Compound, Symmetry, Case, Theory, Remark, Result
RuNiGe2(100), P21, film thickness 9.5 Å, GGA-PBE, -, avg. NN distance rNN 2.432 Å; geometric slab thickness excluding atomic radii 8.141 Å; minimum atomic pair distance r_min 2.379 Å
ZrTiPb2, Pmma, "substitutional W impurity at the Ti site, with 12.5% tungsten", TPSS, -, "near-Fermi-level density of states (DOS, window half-width ≈ 0.4 eV) 0.707 states/eV per atom"
Fe2PtNi, Pmmm, -, PET-OMat-S (machine-learned potential), -, enthalpy of formation -0.1 eV per atom
AgBiMo2O8, I-4, "substitutional Pb impurity at the Ag site, 1 of 4 replaced", r²SCAN, doubtful, total spin moment per cell 1 μB